* Cs2NpF6 in P-3m1: DFT (r2SCAN) electron density of states mass 33 m_e, effective density of conduction states at 300 K 4.7e+21 per cm³, distance to the next conduction band of its spin 0.21 eV, hole density of states mass 34 m_e, effective density of valence states at 300 K 5.1e+21 per cm³, distance to the next valence band of its spin 0.06 eV
* Rb3Mn2Cl4F3 in Imm2: r2SCAN+U electron density of states mass 0.45 m_e, effective density of conduction states at 300 K 7.7e+18 per cm³, distance to the next conduction band of its spin 0.52 eV, hole mass 13 m_e, hole density of states mass 14 m_e, effective density of valence states at 300 K 1.4e+21 per cm³
* rubidium magnesium indium arsenide (RbMgInAs2) in C2/m, monoclinic: r2SCAN+rVV10 electron density of states mass 0.17 m_e, effective density of conduction states at 300 K 1.8e+18 per cm³, distance to the next conduction band 1.11 eV, hole mass 0.89 m_e, hole density of states mass 2.9 m_e, effective density of valence states at 300 K 1.2e+20 per cm³
* rubidium potassium mercury fluoride (Rb2KHgF6) in P-1, triclinic: DFT (r2SCAN) electron density of states mass 5.4 m_e, effective density of conduction states at 300 K 3.1e+20 per cm³, distance to the next conduction band of its spin 4.07 eV, distance to the conduction bottom of the other spin 3.89 eV, hole mass 3.4 m_e, hole density of states mass 8.2 m_e
* actinium palladium oxide (Ac4PdO7) in C2/m, monoclinic: DFT (r2SCAN) electron density of states mass 1.2 m_e, effective density of conduction states at 300 K 3.2e+19 per cm³, distance to the next conduction band 3.69 eV, hole mass 2.8 m_e, hole density of states mass 6.0 m_e, effective density of valence states at 300 K 3.7e+20 per cm³
* ScSbO4 in P2_1/c, monoclinic: DFT (r2SCAN) electron density of states mass 0.49 m_e, effective density of conduction states at 300 K 8.7e+18 per cm³, distance to the next conduction band 0.93 eV, hole mass 1.9 m_e, hole density of states mass 1.9 m_e, effective density of valence states at 300 K 6.5e+19 per cm³
* rubidium gallium plutonium oxide (Rb2GaPu3O12) in C2/m, monoclinic: DFT (r2SCAN) electron density of states mass 2.9 m_e, effective density of conduction states at 300 K 1.2e+20 per cm³, distance to the next conduction band of its spin 0.03 eV, distance to the conduction bottom of the other spin 0.31 eV, hole mass 20 m_e, hole density of states mass 10 m_e
* TlPdRhF6 in P312: DFT (r2SCAN) electron density of states mass 33 m_e, effective density of conduction states at 300 K 4.7e+21 per cm³, distance to the next conduction band of its spin 0.00 eV, hole mass 4.7 m_e, hole density of states mass 5.9 m_e, effective density of valence states at 300 K 3.6e+20 per cm³
* rubidium sodium lutetium chloride (Rb2NaLuCl6) in Fm-3m, cubic: r2SCAN+rVV10 electron density of states mass 0.53 m_e, effective density of conduction states at 300 K 9.8e+18 per cm³, distance to the next conduction band 0.02 eV, hole mass 2.3 m_e, hole density of states mass 8.6 m_e, effective density of valence states at 300 K 6.3e+20 per cm³
* NaWO2(PO4) in P2_1/c, monoclinic: DFT (r2SCAN) electron density of states mass 11 m_e, effective density of conduction states at 300 K 8.6e+20 per cm³, distance to the next conduction band 0.00 eV, hole mass 12 m_e, hole density of states mass 8.9 m_e, effective density of valence states at 300 K 6.7e+20 per cm³
* strontium zirconium nitride (SrZrN2) in I4_1/amd, tetragonal: DFT (r2SCAN) electron density of states mass 0.22 m_e, effective density of conduction states at 300 K 2.7e+18 per cm³, distance to the next conduction band 2.06 eV, hole mass 0.83 m_e, hole density of states mass 2.3 m_e, effective density of valence states at 300 K 9e+19 per cm³
* lanthanum aluminum oxide (LaAl3O6) in C2/c, monoclinic: DFT (r2SCAN) electron density of states mass 0.48 m_e, effective density of conduction states at 300 K 8.4e+18 per cm³, distance to the next conduction band 0.81 eV, hole mass 3.0 m_e, hole density of states mass 3.3 m_e, effective density of valence states at 300 K 1.5e+20 per cm³
* LiMn(CO3)2 in P-1, triclinic: r2SCAN+U electron density of states mass 12 m_e, effective density of conduction states at 300 K 1.1e+21 per cm³, distance to the next conduction band of its spin 1.99 eV, hole mass 11 m_e, hole density of states mass 15 m_e, effective density of valence states at 300 K 1.5e+21 per cm³
* gadolinium uranium oxide (Gd3U2O10) in Cm, monoclinic: r2SCAN+U electron density of states mass 4.9 m_e, effective density of conduction states at 300 K 2.7e+20 per cm³, distance to the next conduction band of its spin 0.06 eV, distance to the conduction bottom of the other spin 0.23 eV, hole mass 21 m_e, hole density of states mass 14 m_e
* cesium lanthanum neptunium sulfide (Cs3La2NpS6) in C2/m, monoclinic: r2SCAN+rVV10 electron density of states mass 1.2 m_e, effective density of conduction states at 300 K 3.5e+19 per cm³, distance to the next conduction band of its spin 0.25 eV, hole mass 33 m_e, hole density of states mass 14 m_e, effective density of valence states at 300 K 1.3e+21 per cm³
* RbCu2BrCl2 in P21/m: r2SCAN+rVV10 electron density of states mass 0.46 m_e, effective density of conduction states at 300 K 7.7e+18 per cm³, distance to the next conduction band 1.93 eV, hole mass 11 m_e, hole density of states mass 12 m_e, effective density of valence states at 300 K 9.8e+20 per cm³
* yttrium iron bromide (YFe2Br8) in Cm, monoclinic: r2SCAN+U+rVV10 electron density of states mass 12 m_e, effective density of conduction states at 300 K 1.1e+21 per cm³, distance to the next conduction band of its spin 0.00 eV, hole mass 24 m_e, hole density of states mass 9.9 m_e, effective density of valence states at 300 K 7.8e+20 per cm³
* Ra3SrPo4 in Cmmm, orthorhombic: r2SCAN+rVV10 electron density of states mass 0.70 m_e, effective density of conduction states at 300 K 1.5e+19 per cm³, distance to the next conduction band 0.03 eV, hole mass 0.67 m_e, hole density of states mass 1.5 m_e, effective density of valence states at 300 K 4.6e+19 per cm³
* FrRb(O2)2 in C2/m, monoclinic: DFT (r2SCAN) electron density of states mass 2.6 m_e, effective density of conduction states at 300 K 1.1e+20 per cm³, distance to the next conduction band of its spin 0.00 eV, distance to the conduction bottom of the other spin 3.10 eV, hole mass 5.7 m_e, hole density of states mass 5.0 m_e
* C14H18BrNO3 in P-1: r2SCAN+rVV10 electron density of states mass 9.4 m_e, effective density of conduction states at 300 K 7.3e+20 per cm³, distance to the next conduction band 0.00 eV, hole mass 19 m_e, hole density of states mass 9.2 m_e, effective density of valence states at 300 K 7e+20 per cm³
* cesium magnesium palladium chloride (CsMgPdCl6) in C2, monoclinic: r2SCAN+rVV10 electron density of states mass 6.2 m_e, effective density of conduction states at 300 K 3.8e+20 per cm³, distance to the next conduction band of its spin 4.15 eV, distance to the conduction bottom of the other spin 0.18 eV, hole mass 12 m_e, hole density of states mass 6.0 m_e
* C8H17NSSi in P-1: r2SCAN+rVV10 electron density of states mass 3.9 m_e, effective density of conduction states at 300 K 2e+20 per cm³, distance to the next conduction band 0.23 eV, hole mass 17 m_e, hole density of states mass 9.4 m_e, effective density of valence states at 300 K 7.3e+20 per cm³
* NaEuFeH6 in F-43m: DFT (r2SCAN) electron density of states mass 33 m_e, effective density of conduction states at 300 K 4.8e+21 per cm³, distance to the next conduction band of its spin 1.00 eV, distance to the next valence band of its spin 0.00 eV
* yttrium tin fluoride (YSnF7) in P2_1/c, monoclinic: DFT (r2SCAN) electron density of states mass 0.83 m_e, effective density of conduction states at 300 K 1.9e+19 per cm³, distance to the next conduction band 0.59 eV, hole mass 37 m_e, hole density of states mass 20 m_e, effective density of valence states at 300 K 2.3e+21 per cm³
* Li3PaV2Te6 in C2/m: r2SCAN+rVV10 electron density of states mass 32 m_e, effective density of conduction states at 300 K 4.5e+21 per cm³, distance to the next conduction band of its spin 0.06 eV, hole mass 6.0 m_e, hole density of states mass 7.7 m_e, effective density of valence states at 300 K 5.4e+20 per cm³
* rubidium protactinium uranium oxide (Rb3PaU2O9) in P-3m1, trigonal: DFT (r2SCAN) electron density of states mass 17 m_e, effective density of conduction states at 300 K 1.7e+21 per cm³, distance to the next conduction band of its spin 0.00 eV, hole density of states mass 37 m_e, effective density of valence states at 300 K 5.7e+21 per cm³, distance to the next valence band of its spin 1.59 eV
* CdReO4I in C2/m, monoclinic: DFT (r2SCAN) electron density of states mass 6.3 m_e, effective density of conduction states at 300 K 3.9e+20 per cm³, distance to the next conduction band 0.01 eV, hole mass 2.9 m_e, hole density of states mass 4.8 m_e, effective density of valence states at 300 K 2.6e+20 per cm³
* lithium manganese fluoride (Li4MnF7) in P-1, triclinic: r2SCAN+U electron density of states mass 6.0 m_e, effective density of conduction states at 300 K 3.7e+20 per cm³, distance to the next conduction band of its spin 2.12 eV, distance to the conduction bottom of the other spin 0.27 eV, hole mass 7.2 m_e, hole density of states mass 6.7 m_e
* magnesium niobium oxide (MgNb4O10) in P1, triclinic: DFT (r2SCAN) electron density of states mass 2.4 m_e, effective density of conduction states at 300 K 9.5e+19 per cm³, distance to the next conduction band 0.25 eV, hole mass 2.4 m_e, hole density of states mass 4.9 m_e, effective density of valence states at 300 K 2.7e+20 per cm³
* La2TeO6 in P2_1/c, monoclinic: DFT (r2SCAN) electron density of states mass 0.96 m_e, effective density of conduction states at 300 K 2.3e+19 per cm³, distance to the next conduction band 0.35 eV, hole mass 5.7 m_e, hole density of states mass 14 m_e, effective density of valence states at 300 K 1.3e+21 per cm³
* cesium rhodium hydride (Cs3RhH6) in Fm-3m, cubic: DFT (r2SCAN) electron density of states mass 1.1 m_e, effective density of conduction states at 300 K 3e+19 per cm³, distance to the next conduction band 0.00 eV, hole mass 45 m_e, hole density of states mass 41 m_e, effective density of valence states at 300 K 6.7e+21 per cm³
* Rb3(B12H12)I in R-3m, rhombohedral: DFT (r2SCAN) electron density of states mass 0.42 m_e, effective density of conduction states at 300 K 7e+18 per cm³, distance to the next conduction band 0.66 eV, hole mass 2.7 m_e, hole density of states mass 9.6 m_e, effective density of valence states at 300 K 7.4e+20 per cm³